formula, case, method, result
tetragonal P42/nmc ZrO2 with La substituting 6.25% of the cation sites and charge-compensating vacancies on 1.56% of the O sites, "-1% biaxial strain relative to the polar phase's (111) plane, lowest-energy orientation for this phase, one Zr30La2O63 SQS cell", r²SCAN+rVV10, mean Born effective charge of La 4.28 e; mean Born effective charge of Zr 5.42 e; mean Born effective charge of O -2.72 e
Hf0.5Zr0.5O2 in the monoclinic P21/c phase with cation-site fractions of 3.12% La and 3.12% Y and a compensating O-site vacancy fraction of 1.56%, "zero pressure, one Hf15Zr15LaYO63 SQS", r²SCAN+rVV10, mean Born effective charge of La 4.32 e; mean Born effective charge of Hf 5.17 e; mean Born effective charge of Zr 5.22 e; mean Born effective charge of Y 3.96 e; mean Born effective charge of O -2.60 e